Si on Al's site next to a vacancy of Al in wurtzite AlN (P63mc) (in its lowest form at each charge) was studied in HSE06 (remark: not checked against measurements), where its ΔEf (q = -2, EF = E_VBM) at a hydrostatic volume change ΔV/V0 = -1.5% equals 28 meV, its ΔEf (q = -2, EF = E_VBM) at a hydrostatic volume change ΔV/V0 = +1.5% equals -43 meV, its strain-induced shift in formation energy under -2% in-plane biaxial strain on (001), q = -2, EF = E_VBM equals 500 meV, its strain-induced shift in formation energy under +2% in-plane biaxial strain on (001), q = -2, EF = E_VBM equals -657 meV, its E_form(ε = -1%) − E_form(ε = 0), uniaxial σ ∥ [100], q = -2, EF = EV, lowest-energy orientation equals 94 meV and its E_form(ε = +1%) − E_form(ε = 0), uniaxial σ ∥ [100], q = -2, EF = EV, lowest-energy orientation equals -136 meV.
Within rev-vdW-DF2, the band of the bend of SiH bonded to two Cl and O (mixed with the skeletal bend at SiH bonded to two Cl and O; the higher in wavenumber of 2 such; one mode per cell) at the reacting site after the step O-H* + SiHCl3 → O-SiHCl2* + HCl on amorphous SiO₂ with 4.1 OH/nm² (1.5 nm² cell) (remark: such values missed their lab check in r2SCAN+rVV10; one small patch, and a learned potential made the glass; the product may have lower forms) is found to have a vibrational frequency in the harmonic approximation of 812 cm⁻¹.
gas-phase PI₂ fragmenting into PI and atomic iodine was studied in CCSD(T)//ωB97X-D3(BJ) (remark: not checked against measurements), where its bond cleavage energy at 0 K equals 1.91 eV.
Within HSE06, interstitial H in amorphous InGaZnO4 of low density (5.53 g/cm³) (mean over sites) (remark: a learned potential made the glass; not checked against measurements; only 11 of 32 sites gave a value; in r2SCAN it would probably ionise first at some sites; a larger cell would probably lower r2SCAN's barrier at some sites) is found to have a lowest single-hop barrier from metal-bound H to hydroxyl, charge state -1 of 1.10 eV.
An In atom (bonded to 6 O at 2.12 to 2.36 Å) in amorphous multicomponent oxide with In, Ga and Zn cations in a mole ratio of 10:1:1 (defect-free, quenched sample 4) was studied in r²SCAN with semicore states (remark: such values missed their lab check, which had only other elements; a learned potential made the glass; the sign means little, as η is near 1), where its indium-115 quadrupolar coupling C_Q equals -176 MHz.
Within r²SCAN-D4//ωB97X-D3(BJ), the gas-phase dissociative electron attachment e⁻ + GeCl(NH2)3 → Ge(NH2)3 + Cl⁻ (remark: not checked against measurements) is found to have a minimum energy thermochemically required for the reaction at 0 K of 0.57 eV.
the reaction Ti(CH3NCH2)(N(CH3)2)2(Cp)* → Ti(N(CH3)2)2(Cp)* + CH3NCH2* on Al-terminated γ-TiAl(110) was studied in rev-vdW-DF2 (remark: this method puts whole depositions too far uphill), where its reaction energy for separately adsorbed reactants and products equals -1.32 eV.
B on Si's site next to interstitial Mn in diamond cubic Si (Fd-3m) (charge +1, spin 5/2, about C3v symmetry, nucleus: B with 4 Si at 2.09 to 2.18 Å and 1 Mn at 2.21 Å, part of the defect, 2.21 Å from the atom with the most spin) was studied in r²SCAN on HSE06 geometries (remark: in a test radical the isotropic part was over 25% off the all-electron value), where its ¹¹B Fermi contact term A_iso equals -3.93 MHz and its ¹¹B anisotropic hyperfine constant b (A∥ = a + 2b) equals 0.67 MHz.
Within a mean-field microkinetic model on optB88-vdW//rev-vdW-DF2 (worse than guessing on published processes), NiSi-on-NiSi(111) thermal ALD (Ni/Si-terminated starting surface, NiCl₂ pulse, then SiHCl₃ pulse, then H₂ pulse) (doses: 10 Pa for 2 s then 100 Pa for 10 s then 100 Pa for 10 s, with 5 s purges) (remark: this model missed its lab check; growth from the precursor alone may be false; a dose's limit may be the assumed depth at some temperatures) is found to have a lower limit of the ALD temperature window (scanned from 50 to 400 °C) of 250 °C and a highest temperature of the ALD window, scanned from 50 to 400 °C of 400 °C.
The reaction N-H* + Ru(EtCp)2 → N-Ru(EtCp)* + EtCpH (first ligand exchange) on β-Si₃N₄(0001), surface coverage 6.0 NH₂ nm⁻² and 6.0 NH nm⁻² (1.50 nm² cell) was studied in ωB97M-V//r²SCAN+rVV10 (remark: r2SCAN+rVV10 missed its lab check on barriers), where its activation barrier from the adsorbed state equals 3.40 eV, its transition state energy with respect to the isolated reactants equals 2.61 eV, its reverse reaction barrier relative to the adsorbed product state equals 0.84 eV and its overall reaction barrier, maximum energy rise from any state to a subsequent state, including product desorption equals 3.40 eV.
Within rev-vdW-DF2//r²SCAN+rVV10, the reaction [C4H10O3P]H* + MoO2Cl2 → [C4H10O3P]MoOCl2(OH)* at a full inhibitor layer of butylphosphonic acid (bound by BuPO3H2 → PC4H10O3* + ½ H2; 5.7 per nm²) on bare ruthenium(0001) (1.57 nm² cell) (remark: not checked against measurements; an inhibitor lifts off the surface, over an unknown barrier; an unconfirmed saddle; its electronic state is in doubt; the adsorbed precursor is ionized, so this holds only at about one per cell; the reference layer relaxed to a lower form) is found to have an Ea from the adsorbed state of 1.20 eV.
the gas-phase dissociation Mn(allyl)2⁻ → Mn(allyl) + allyl⁻ was studied in ωB97M-V//ωB97X-D3(BJ) (remark: not checked against measurements; a ground state's spin is unsure), where its dissociation energy (T = 0 K) equals 2.38 eV.
The reaction Hf-O + H2O → Hf-OH + H-O of one molecule with one Hf-O bond in amorphous phase of HfO₂ (at one 2.08 Å bond picked for a low transition state, with the attacked Hf bonded to 6 O, and the leaving O to 3 Hf at angles of 106° and 147° to the bond, in the product) was studied in r²SCAN+rVV10 (remark: a learned potential made the glass; other bonds change too; the attacked bond doesn't fully break), where its Bader charge on Hf at the site of attack equals 2.67 e, its Bader charge on the leaving O atom equals -1.33 e, its Bader charge q of the O from the incoming molecule equals -1.31 e and its partial charge (Bader) on the transferred H equals 0.63 e.
CCC* → C2* + C* on Si-terminated Mo₅Si₃(110) was studied in rev-vdW-DF2 (remark: the saddle has no imaginary mode on a rigid slab), where its C–C separation in the transition state of the bond undergoing scission equals 2.16 Å, its total net Bader charge of the adsorbed species in the TS geometry equals -3.44 e and its ZPE difference between transition state and initial state equals -0.08 eV.
Within PBEsol, (Dy, Ta) co-doped anatase TiO₂ (1 Dy_Ti + 1 Ta_Ti in 8 f.u.) (lowest arrangement found, stress-free, space group P1) (remark: not checked against measurements) is found to have an ω_min of the optical phonons at Γ (24-atom cell, nonanalytic term excluded) of 45 cm⁻¹ and an ω_max(Γ) (optical modes, 24-atom cell, no LO-TO splitting) of 905 cm⁻¹.
Within r²SCAN-D4//ωB97X-D3(BJ), the gas-phase dissociation AlMeCl2 → AlMeCl + Cl (remark: not checked against measurements) is found to have a bond cleavage energy at 0 K of 5.03 eV.
A surface Mo atom (bonded to 2 H and 10 Mo, and to As of the adsorbate; 0.1 Å above the adsorbate-free surface's top heavy atom) beside reacted AsH3 (split into As (on Mo) and 3 × H (on Mo)) on clean (110) surface of molybdenum (coverage 0.89 per nm²) was studied in r²SCAN on r²SCAN+rVV10 geometries (remark: other products may be lower), where its ground-state partial charge on Mo from Bader analysis equals 0.40 e and its Bader charge on core-ionised Mo, counting the hole's positive charge equals -0.06 e.
Within LDA on r²SCAN+rVV10 geometries, a polar Pca2_1 Hf₀.₅Zr₀.₅O₂(001) slab between the (110) faces of two tungsten electrodes shorted together (8 cation planes thick, ordered alloy, bcc W strained to fit the film, abrupt single-domain model, polarization counted from cubic fluorite, with 1 O added for each outermost cation at its top interface, polarized toward the top interface) (remark: not checked against measurements; includes any change in the interface's reconstruction) is found to have an energy of the oxidized interface relative to the stoichiometric one (uncorrected, referenced to O₂ at 0 K) of -4.35 eV per O added.
the aqueous cleavage of the B-N bond of B(NH2)(OH)-NHB(NH2)2 (a cluster model of boron nitride) by acid hydrolysis with H3O⁺ (3 further explicit waters, etchant at 1 mol/L, associative path) was studied in PBE0-D3(BJ)/SMD//B3LYP-D4 (remark: this method missed its lab check; probably overstates the barrier, as another protonated group would leave first), where its Gibbs free energy of activation ΔG‡ at 25 °C for the greatest climb from the reactants or any previously reached minimum equals 38.7 kJ/mol and its log10(k_Eyring/s⁻¹) per bond at 25 °C with 1 mol/L etchant equals 6.0.
Al(Me-amd)Cl₂ adsorbed on Al/Ni-terminated NiAl(110) (Me-amd: N,N'-dimethylacetamidinate) was studied in rev-vdW-DF2, where its zero-point energy change on adsorption (ΔZPE) equals 0.03 eV, its net atoms-in-molecules (AIM) charge of the adsorbate equals -0.31 e, its work-function difference between the surface with and without the adsorbate, one adsorbate per 0.94 nm² equals -0.84 eV and its highest unscaled harmonic adsorbate frequency ω_max equals 3070 cm⁻¹.
The point defect Cᵢ in titanium nitride Ti₂N (#136) (another low site, C next to 6 Ti, 1.78 Å from the nearest ideal Ti site) was studied in r²SCAN+rVV10 on rescaled r²SCAN geometries (remark: not checked against measurements; the lowest interstitial has a host atom off its site, which may take a high barrier to reach), where its relative energy (above r2SCAN's most stable site, which has C next to 6 Ti, host N displaced off the lattice sites; without zero-point energy) equals 0.08 eV.
Within r²SCAN+rVV10, an unsupported (100) nanosheet of 6 cation layers taken from the θ polymorph of Al₂O₃ (C2/m) (indexed on a 11.8 × 2.9 × 5.6 Å cell, in-plane lattice relaxed, with areas as cut, bare) (remark: not checked against measurements) is found to have an effective coordination number (ECoN) of cation layer 1, counted from the surface (average of the two surfaces) of 4.5, an effective coordination number (ECoN) of cation layer 2, counted from the surface (average of the two surfaces) of 4.9 and an effective coordination number (ECoN) of cation layer 3, counted from the surface (average of the two surfaces) of 4.9.
The model's 3 O atoms bonded to three In and one Zn in the amorphous InGaZn4O7 in a stack of a-HfO₂ on a-InGaZn₄O₇ was studied in PBEsol on HSE06 geometries (remark: atoms' shifts narrowly missed their lab check; one small model of the interface), where its average initial-state oxygen 1s core-level binding energy shift with respect to the mean line position within the amorphous InGaZn₄O₇ equals -0.09 eV, its min. initial-state O 1s CLS (vs. a-InGaZn₄O₇ interior average) equals -0.16 eV and its upper end of the range of initial-state O 1s binding-energy shifts from the average line inside the a-InGaZn₄O₇ equals -0.06 eV.
a free pair of neutral indium and bismuth atoms (lowest electronic state found, head-on collision, by centre-of-mass energy) was studied in scalar-relativistic PBE0 (remark: not checked against measurements; lacks spin-orbit coupling, which matters here), where its minimum internuclear distance at a collision energy of 1 eV equals 2.196 Å, its minimum internuclear distance at a collision energy of 3 eV equals 2.048 Å, its minimum internuclear distance at a collision energy of 10 eV equals 1.816 Å, its minimum internuclear distance at a collision energy of 30 eV equals 1.568 Å and its minimum internuclear distance at a collision energy of 100 eV equals 1.287 Å.